Q: What does PBE+U give for α-EuB₂O₄?
A: The calculated gap between filled and empty bands at the mesh's k-points, which can be wider than the band gap (0 if under 0.1 eV) is 2.03 eV.

Task: estimate the GGA-PBEsol result for the Mn-Fe-Ga compound MnFe₂Ga (space group I4/mmm) (+2.25% biaxial strain in the (001) plane, other dimensions held).
Answer: mean distance to the nearest neighbour 2.465 Å, shortest distance from Fe to its first shell of neighbours 2.465 Å and longest distance from Fe to its first shell of neighbours 2.465 Å

Q: What does GGA-PBE give for La₂ScAlO₆ (lanthanum scandium aluminum oxide) (space group P4/mmm) (at 1.5 GPa)?
A: The change in volume is -0.858 %.

Q: What does GGA-PBEsol give for TaWCSi (space group C2/m) (+2.4% biaxial strain in the (001) plane)?
A: The longest distance from Si to its first shell of neighbours is 2.674 Å and the strain normal to the (001) plane is -1.371 %.

Q: What does r²SCAN give for Cd₂Ga₂O₅ (cadmium gallium oxide) (space group P3̄m1)?
A: The calculated band gap is 1.2 eV.

Q: What does GGA-PBE give for CdSn₂O₅ (cadmium tin oxide) (space group Cmcm) (-4.5% biaxial strain in the (001) plane, other dimensions held)?
A: The energy relative to the unstrained cell is 69.63 meV/atom and the mean in-plane stress, positive in tension is -17.90 GPa.

Q: What does GGA-PBE give for ordered InP₀.₆As₀.₄ (space group I4̄m2) (-0.5% uniaxial strain along [100])?
A: The volume is 28 Å³/atom.

Task: estimate the GGA-PBEsol result for ordered Si₀.₅Ge₀.₅ (space group Iba2) (+3.6% biaxial strain in the (001) plane).
Answer: strain normal to the (001) plane -1.929 %

Q: What does GGA-PBE give for Pr₄Fe₃B₆ (praseodymium iron boride) (space group R3̄m)?
A: The lattice constant a is 5.419 Å and the lattice constant c is 22.83 Å.

Task: estimate the r2SCAN+D4 result for LiInBr₄ (lithium indium bromide) (space group P3m1) (remark: doubtful: the gap is so narrow that the bands may be inverted).
Answer: hole mass (harmonic mean over directions) 2.191 m_e

Task: estimate the rev-vdW-DF2 result for Hf₃WSe₂Te₆ (space group P3m1).
Answer: volume 28 Å³/atom

Q: What does HSE06@PBE give for tetragonal HfO₂ (+1% biaxial strain in the (001) plane)?
A: The calculated band gap is 6.4 eV.
Measurements on unstrained HfO2 (phase not stated) find a band gap of 5.6 eV.